1. RbGaPH in P3m1, (11-20) surface, 5.9 Å film: DFT (PBEsol) IP 3.6 eV
2. monoclinic Be2La2O5 in C2/c, no. 15, P(O) (site 3 of 4), site fraction 1/20: DFT (r2SCAN) cell parameter a 7.696 angstrom, unit-cell parameter b 7.367 angstrom, c 7.679 angstrom, mean dopant-site bond length (CN = 2) 2.211 angstrom, ΔV_atom/V_atom 5.819 %
3. orthorhombic YMoN3 in Pmc2_1, no. 26: hybrid DFT (HSE06) calculated E_g^dir 2.674 eV
4. NiPS in Pca21, neutral Ni vacancy, 24-atom cell, from the pure elements: BLYP (remark: doubtful: it includes the strain energy of another functional's geometry) E_form 1.8 eV
5. monoclinic CdHgZnS3(100) in P2_1, no. 4, 6.0 Å thick film: BEEF-vdW (remark: doubtful: it includes the strain energy of another functional's geometry) γ_surf 0.3 J/m^2
6. VPt7 in I4/mmm, (100) surface, 7.8 Å film: DFT (r2SCAN) work function 5.4 eV
7. cubic Co2FeAl in Fm-3m, no. 225, Ga(Co), site fraction 1/16: hybrid DFT (HSE06) electronic DOS in a window of about ±0.4 eV centered on the Fermi energy 0.160 states/eV per atom, electron spin polarization in an energy window around E_F 51.58 %, total magnetic moment per cell 44 Bohr magnetons, largest on-site spin moment 3.251 Bohr magnetons
8. bridgmanite (MgSiO3), Hf(Mg), site fraction 1/8: TM (remark: doubtful: the moment doesn't fit the electron count, so bands are partly filled on this k-mesh) calculated largest spacing between adjacent energy levels near the Fermi level 5.334 eV, calculated energy separation between the highest filled and lowest empty states 0.000 eV; vs experiment: undoped MgSiO3 (enstatite, Pbca): band gap = 8.8 eV (300 K, normal-incidence specular reflectance)
9. rhombohedral Zr2V3Al in R-3m, no. 166, neutral Va(Al), cell size N_atoms = 24: hybrid DFT (HSE06) electronic DOS in a window of about ±0.4 eV centered on the Fermi energy 1.170 states/eV per atom
10. triclinic CuAg3Ge2S6 in P1, no. 1: PET-OMAD-S (machine-learned potential) Hill shear modulus 17.29 GPa, aggregate Young's modulus Y (VRH) 47.67 GPa, maximum phonon frequency at Γ (simulation cell) 403.3 cm^-1, ΔE_mix vs. Cc Cu2GeS3 and Cc Ag2GeS3 4.726 meV per atom, ν_VRH 0.378, longitudinal sound velocity v_l (polycrystalline) 4.251 km/s
11. orthorhombic TaNiTe2 in Pmna, no. 53, freestanding sheet, 2 layers thick: rVV10 electronic DOS in a window of about ±0.2 eV centered on the Fermi energy 0.507 states/eV per atom
12. Mg3BN3 in P63/mmc, Cr substituting for B, 1 in 8: r²SCAN+rVV10 calculated energy separation between the highest filled and lowest empty states 0.357 eV
13. triclinic Mg4CdHgSe6 in P1, no. 1: MS0 (remark: doubtful: it includes the strain energy of another functional's geometry) ΔE_mix vs. Cc Mg2CdSe3 and Cc Mg2HgSe3 0.042 meV per atom
14. Si8Ge5Sn3 in Cm: DFT (r2SCAN) electronic DOS in a window of about ±0.4 eV centered on the Fermi energy 0.084 states/eV per atom
15. trigonal Hf5TaC4N2 in P-3m1, no. 164, neutral v(Hf) (site 3 of 3), cell size N_atoms = 36: DFT (r2SCAN) mean outward relaxation of the nearest neighbours around the defect 0.109 angstrom, maximum host-atom displacement Δr_max 0.148 angstrom
16. tetragonal Nb8W(110) in I4/mmm, no. 139, 13.8 Å thick film: GAM work function 4.4 eV
17. tetragonal MgNbZn2 in P4/mmm, no. 123, neutral v(Zn), 32-atom supercell, referenced to the pure elements: DFT (r2SCAN) E_form 1.5 eV
18. ZrAg5 in C2/m: SCAN+rVV10 electronic DOS in a window of about ±0.2 eV centered on the Fermi energy 0.452 states/eV per atom
19. orthorhombic Sr3Cu2Ge3(010) in Cmcm, no. 63, 11.4 Å thick film: HSE12s (remark: doubtful: it includes the strain energy of another functional's geometry) γ_surf 0.8 J/m^2
20. alpha-cristobalite GeO2 in P41212, In substituting for Ge, 1 in 8: Hartree-Fock total magnetic moment per cell 1 Bohr magnetons, largest on-site spin moment 0.560 Bohr magnetons
21. monoclinic In6NP3As2 in Cm, no. 8: PBEsol0+SOC calculated largest spacing between adjacent energy levels near the Fermi level 0.981 eV, calculated energy separation between the highest filled and lowest empty states 0.981 eV
22. CaIrP, (100)-cut slab, approximately 8 Å thick, indexed in the ordered unit cell, with Ba on the outermost Ca sites: hybrid DFT (HSE06) electronic DOS in a window of about ±0.2 eV centered on the Fermi energy 0.326 states/eV per atom, electron spin polarization in an energy window around E_F 26.72 %, largest on-site spin moment 0.105 Bohr magnetons
23. monoclinic AgP3O8(110) in C2/m, no. 12, 12.3 Å thick film: DFT-LDA electron affinity 4.0 eV
24. monoclinic Fe2Pt2Pd5(010) in C2/m, no. 12, 5.7 Å thick film: DFT (PBEsol) γ_surf 2.2 J/m^2